Calculated properties

Calculations on In3Al2NAs4 (space group R3m, no. 160) with HISS+SOC yield a calculated band gap of 0.00 eV.
With PBEsol, we obtain for NbV3W2 (space group P3m1, no. 156) a calculated band gap of 0.00 eV.
Calculations on In2Al3N5 (space group R3m, no. 160) (external pressure of 10 GPa) with DSH+SOC yield a calculated band gap of 2.68 eV.
With SG4, we obtain for Au5Cu (space group Pmmm, no. 47) a calculated band gap of 0.00 eV.
With HSE12s, we obtain for HfZrCo2Zn (space group Imm2, no. 44) ([010] axis strained uniaxially by +2.25%) a calculated band gap of 0.00 eV.
Calculations on KCoO2 (space group P4/nmm, no. 129) (+1% equibiaxial strain in (001)) with HSE06 (remark: not the ground state) yield a calculated band gap of 2.87 eV.
Calculations on Sr2Au2AsPO8 (space group Amm2, no. 38) with HSE06 yield a calculated band gap of 2.80 eV.
With DD-RSH-CAM, we obtain for TlAlS2 (space group C2/c, no. 15) a calculated band gap of 2.50 eV.